With GGA-PBEsol, we obtain for GeSe6SiSn (P2, no. 3) (biaxially strained by -0.8% in the (100) plane) a largest Ge–ligand distance in the first coordination shell of 2.411 Å and an ε⊥ (normal to the (100) plane) of 1.082 %. Calculations on MnP-type GePt with GGA-PBEsol yield a largest Ge–ligand distance in the first coordination shell of 2.660 Å.